First-principles data

We ran ωB97X-D3(BJ) on the transition state of the gas-phase reaction Hf(CH3O)(MeCp)2(CH3) + B(OH)(OSiH3)2 → Hf(OB(OSiH3)2)(CH3O)(MeCp)2 + CH4 (singlet path; second reactant: a molecular model of boron's hydroxyl; surface modeled: silica) (remark: another of the model's groups binds in the highest saddle, which may lie too low) and found that its d(H–C) of the forming bond is 1.44 angstrom and its H–C Mayer bond order (forming bond) is 0.37.
When an O atom (bonded to 2 Ga and 1 Zn; 3.11 Å from the defect) at interstitial H (charge -1; as a hydroxyl; nearest metals Ga at 2.4 Å, Ga at 2.7 Å, In at 2.8 Å, In at 3.0 Å and Ga at 3.1 Å) in amorphous mixed oxide of indium, gallium and zinc in the atomic proportions 1:4:1 is calculated with r²SCAN (remark: not checked against measurements; a learned potential made the glass; metals trap two of the electrons, and in HSE06 such forms are almost never as stable as charge +1; without the cell's charged background, about 0.2 eV higher per unit of positive charge; with the core hole its sign may differ), the initial-state O 1s core-level binding energy shift relative to the O average in the defect-free film is 0.26 eV and the initial-state O 1s core-level shift (CLS) from the same atom's binding energy in the pristine structure is -0.07 eV.
When an O atom (in C10H14IrO4; bonded to C and Ir; O-C 1.28 Å, O-Ir 2.04 Å) of the adsorbed product of the step O-H* + Ir(acac)3 → O-Ir(acac)2* + Hacac on hydroxylated α-Al2O3(0001), with 15.3 bridging OH per nm² (coverage 0.73 per nm²) is calculated with r²SCAN ΔSCF on r²SCAN+rVV10 geometries (remark: its lab check passed, but had no case like this; the product may have lower forms), the O 1s BE (vs. E_vac of the adsorbate-free surface, one-point calibration to experiment) is 535.33 eV, the O 1s core-level shift with respect to the substrate line is 1.09 eV, the initial-state contribution to the substrate-referenced oxygen 1s binding-energy shift is 1.43 eV and the O 1s XPS shift due to final-state effects, measured from the substrate's own peak is -0.34 eV.
We ran r²SCAN+rVV10 on a shorted capacitor of wurtzite Al0.67Sc0.33N (0001) between Mo(110) electrodes (8 cation planes thick, ordered alloy with zigzag chains of the rarer cation, bcc Mo strained to fit the film, single domain, with Y in place of all the outermost cations at its top interface, polarized away from the top interface, at the interface that the polarization points toward) (remark: not checked against measurements) and found that its interfacial Al–Mo contact density (Al in the film, Mo in the electrode) is 15.7 per nm², its minimum distance between Al in the film and Mo in the electrode is 2.74 angstrom, its mean contact distance between the film's aluminum and the electrode's molybdenum atoms is 2.94 angstrom, its interfacial Sc–Mo contact density (Sc in the film, Mo in the electrode) is 15.7 per nm², its minimum distance between Sc in the film and Mo in the electrode is 2.77 angstrom and its mean contact distance between the film's scandium and the electrode's molybdenum atoms is 3.42 angstrom.
We ran RPBE on r²SCAN geometries on diffusion of interstitial Au in NbSi2 (niobium disilicide) (space group P6222) (remark: not checked against measurements) and found that its activation energy for migration in three dimensions is 0.99 eV and its highest saddle-point energy along the Au diffusion path relative to bulk Au is 5.00 eV.
We ran PBEsol ΔSCF on r²SCAN+rVV10 geometries on a surface P atom (bonded to 3 In, and to Ti of the adsorbate; 0.2 Å below the adsorbate-free surface's top heavy atom) beside the adsorbed product of the step Ti(NMe2)4 → Ti(NMe2)3* + NMe2* on clean InP(110) surface (coverage 0.68 × 10¹⁴ cm⁻²) (remark: its lab check passed, but had no case like this; the product may have lower forms) and found that its P 2p3/2 BE (vs. E_vac of the adsorbate-free surface, one-point calibration to experiment) is 133.55 eV and its P 2p3/2 core-level shift with respect to the substrate line is 0.05 eV.
When Cl at the W Σ3 (112) symmetric tilt GB with [1-10] tilt axis (bcc) (Γ = 1/0.74 atoms/nm²) is calculated with r²SCAN (remark: not checked against measurements), the surface segregation energy from a substitutional site in bulk W, solute left at its as-cleaved site (negative if bound) is -6.76 eV.
When the band of the Si-O stretch of OH bonded to Si (one mode per cell) at the reacting site after the step O-H* + Ir(EtCp)(cod) → O-Ir(cod)* + EtCpH (cod = 1,5-cyclooctadiene) on hydroxylated α-cristobalite SiO2(101) (single silanols, 4.9 OH/nm²) (supercell cross-section 1.6 nm²) is calculated with PBEsol (remark: another conformer than in r2SCAN+rVV10; the product may have lower forms), the average length of the bonds undergoing the stretching vibration is 1.637 angstrom.
We ran RPBE ΔSCF on r²SCAN+rVV10 geometries on a C atom (bonded to 3 H and C; one of 4 alike) of intact adsorbed Hf(NEtMe)4 on structurally distorted (100)-oriented cubic TaN with a bare surface (coverage 0.65 × 10¹⁴ cm⁻²) (remark: its lab check passed, but had no case like this; the thin slab distorts; the surface is metastable, as it has a lower form; the slab is probably too thin, so it may be 0.4 eV off; the hole is probably overscreened in this small cell; a charge-transfer final state, so the main line may lie higher) and found that its BE(C 1s) relative to the Fermi edge with single-line experimental calibration is 286.34 eV.
We ran HSE06 on the (F_O + N_O) complex in HfSiO4 (hafnium silicate) (space group I41/amd) (charge +1, spin 1/2, about Cs symmetry, nucleus: Hf with 6 O at 2.05 to 2.24 Å, 1 N at 2.19 Å and 1 F at 2.61 Å, 2.19 Å from the atom with the most spin) (remark: the isotropic part lacks core polarization) and found that its ¹⁷⁷Hf isotropic hyperfine parameter a_iso is -24.1 MHz and its ¹⁷⁷Hf anisotropic hyperfine parameter b (A∥ = a + 2b) is -1.29 MHz.
We ran PBEsol on orthorhombic antipolar HfO2 (space group No. 61, Pbca) containing cerium on 12.5% of its cation sites (film constrained in plane to the (001) net of the polar phase, biaxially strained by +2%, own lowest-energy orientation, alloy modeled by one Hf28Ce4O64 SQS) (remark: not checked against measurements) and found that its energy relative to the polar orthorhombic Pca2_1 film is -12.4 meV per formula unit.
We ran r²SCAN on the (C_O + Nb_Zr) complex in m-zirconia (charge +3, at a 3-fold site of O, C1 symmetry, atom: the defect's C, with 2 O, 1 Nb and 2 Zr as neighbours) and found that its Einstein frequency along the stiffest axis (all other atoms fixed) is 853 cm⁻¹, its Einstein wavenumber along the intermediate principal axis (all other atoms fixed) is 676 cm⁻¹ and its ν̃_E (softest axis, all other atoms fixed) is 472 cm⁻¹.
We ran LC-ωPBE-D3(BJ)/SMD//B3LYP-D4 on the aqueous cleavage of the Ge-O bond of GeH2(GeH3)-OH (a cluster model of germanium) by OH⁻ (microsolvated by 3 extra waters, 1 mol/L etchant, associative route) (remark: this method missed its lab check; the change with temperature is unreliable) and found that its lg(k/s⁻¹) per bond from Eyring theory at 80 °C and c(etchant) = 1 mol/L is 4.6.
We ran PBEsol on HSE06 geometries on Cr_Ti in rutile titanium dioxide (charge +1, spin 1/2, about C1 symmetry, nucleus: Cr with 6 O at 1.62 to 2.25 Å, part of the defect and with the most spin) and found that its ∫(ρ↑ − ρ↓) dV over the atom's Voronoi cell is 0.986 electrons.
We ran HSE06 on Sc on Hf's site next to a vacancy of O in monoclinic HfO2 (space group P21/c) (charge +2, spin 1/2, on the O site with 3 Hf at a mean 2.08 Å, about C1 symmetry, nucleus: O with 2 Hf at 2.04 to 2.16 Å and 1 Sc at 2.10 Å, 2.53 Å from the atom with the most spin) and found that its oxygen-17 hyperfine interaction tensor eigenvalue closest to zero is -2.28 MHz, its oxygen-17 hyperfine interaction tensor eigenvalue with the middle absolute value is -2.91 MHz, its oxygen-17 hyperfine interaction tensor eigenvalue farthest from zero is -57.5 MHz and its core-polarisation term of the isotropic ¹⁷O HFCC is 15.5 MHz.
We ran harmonic transition-state theory on r²SCAN+rVV10//rev-vdW-DF2 on the reaction Ir(CH2CHCH2)3* → Ir(CH2CHCH2)2(CH2CCH2)* + H* on Ir(111) precovered with 5.6 NH per nm² (1.61 nm² cell) (remark: the same calculation in rev-vdW-DF2 missed its lab check on clean surfaces' barriers; the layer has a lower arrangement that the search missed; the search may have missed a lower arrangement of the layer; may be too fast, as any rise to the separated fragments isn't counted) and found that its 200 °C forward rate constant, log10(k/s⁻¹) is 5.6, its 300 °C forward rate constant, log10(k/s⁻¹) is 6.8 and its 400 °C forward rate constant, log10(k/s⁻¹) is 7.7.